crystal, space group, case, functional, remark, result
MnFe2Ge (manganese iron germanide), "R-3m, #166", under biaxial strain of +1.5% in the (0001) plane, DFT (PBE), doubtful, length of lattice vector a 4.087 angstrom; unit cell dimension c 9.806 angstrom; D_calc 8.401 g/cm³; mean nearest-neighbour (NN) spacing 2.437 angstrom; shortest Fe–X distance (X in the first shell) 2.422 angstrom; first-shell Fe bond distance (max.) 2.904 angstrom
PbZrO3, P4mm, -, DFT-LDA, doubtful: it includes the strain energy of another functional's geometry, ΔHf -2.8 eV/atom
InGa2AlO6 (indium gallium aluminum oxide), "R3, #146", -0.5% [1-100] uniaxial strain, DFT (r2SCAN), doubtful, harmonic average of the effective mass of holes over crystal directions 1.744 m_e
PbC3, P-4m2, -, rev-vdW-DF2, -, ΔHf 1.6 eV/atom